Compound  Space group  Case  Functional  Remark  Surface energy per unit area [J m-2]
rhombohedral SnGe4S2Te3  R3m, rhombohedral  (11-20) facet, 4.1 Å film  SOGGA  doubtful: it includes the strain energy of another functional's geometry  0.3
monoclinic Ta6WC7  C2/m, monoclinic  (100) facet, 9.8 Å film  SevenNet-0 (machine-learned potential)  -  1.9